molybdenum trisulfide (space group Imma)
functional: DFT-PBEsol
frequency of the lowest Γ-point optical mode (negative values denote imaginary frequencies): -139.8 cm^-1

SrMn2Sb2 (space group P-3m1), (0001) biaxial strain, ε = -2%
functional: hybrid DFT (HSE06)
remark: not the ground state; doubtful: it relaxed to a cell whose proportions differ from the given one's by over 8%
frequency of the lowest Γ-point optical mode (negative values denote imaginary frequencies): 66.46 cm^-1

Sr2Cd4AlInSi2 (space group C2), at 1 GPa
functional: PET-OMAD-S (machine-learned potential)
frequency of the lowest Γ-point optical mode (negative values denote imaginary frequencies): 50.80 cm^-1

NbAuAl2 (space group P4/mmm), (100) biaxial strain, ε = +1%
functional: DFT-PBEsol
frequency of the lowest Γ-point optical mode (negative values denote imaginary frequencies): 78.39 cm^-1